Q: What does DFT-PBEsol give for a (110)-oriented surface of cubic boron arsenide (space group No. 216) (t_film = 6.8 Å)?
A: The E_vac − E_VBM is 5.25 eV.

Q: What does DFT-PBE give for a (112̄0)-oriented surface of ScCdInO₄ (space group No. 160) (t_film = 3.4 Å)?
A: The E_vac − E_VBM is 5.70 eV.

Q: What does HSE06@PBE give for a sheet of InGaSe2 (space group R3m) (1 layer) (remark: doubtful)?
A: The E_vac − E_VBM is 6.49 eV.

Q: What does DFT-PBEsol give for a two-dimensional structure of GeSb₂Se₂Te₂ (remark: doubtful)?
A: The E_vac − E_VBM is 5.10 eV.

Q: What does DFT (LDA) give for a two-dimensional structure of MoSeTe (space group No. 164) (1 ML) (remark: doubtful)?
A: The E_vac − E_VBM is 5.76 eV.

Task: estimate the PW91 result for the (010) surface of SiO2 (space group Pna21) (10.7 Å film).
Answer: E_vac − E_VBM 8.11 eV
Experiment gives SiO2 (amorphous) an ionisation energy of 9.4 eV.

Q: What does PW91 give for a (110)-oriented surface of zincblende SiGe (space group No. 216) (H-passivated thin film, t = 5.9 Å)?
A: The E_vac − E_VBM is 4.78 eV.

Q: What does DFT-r2SCAN give for the (10-10) surface of CsCdBr3 (space group P63/mmc) (6.6 Å film)?
A: The E_vac − E_VBM is 6.05 eV.